crystal, symmetry, theory, enthalpy of formation [eV per atom]
cubic LiRuAl₂, "Fm3̄m, No. 225", r2SCAN meta-GGA, -0.51
monoclinic K₃AuCd₂Sn₂, "C2/m, No. 12", r2SCAN+rVV10, -0.28